Calculated properties

Within r2SCAN+rVV10, CaMg5Sb4 (P-3m1, #164) is found to have an adhesion energy per unit area on Mg(0001) calculated with r2SCAN+rVV10 of 0.57 J m-2, an interface energy with Mg(0001) (r2SCAN+rVV10) of 0.64 J m-2 and a r2SCAN+rVV10 wetting ratio with Mg(0001) of 0.405.

Within r2SCAN+rVV10, nickelphosphide (trinickel phosphide) is found to have an adhesion energy per unit area on Mg(0001) calculated with r2SCAN+rVV10 of 2.26 J m-2, an interface energy with Mg(0001) (r2SCAN+rVV10) of 0.22 J m-2 and a r2SCAN+rVV10 wetting ratio with Mg(0001) of 1.593.

V (Im-3m) was studied in r2SCAN+rVV10, where its adhesion energy per unit area on Mg(0001) calculated with r2SCAN+rVV10 equals 2.42 J m-2, its interface energy with Mg(0001) (r2SCAN+rVV10) equals 1.53 J m-2 and its r2SCAN+rVV10 wetting ratio with Mg(0001) equals 1.71.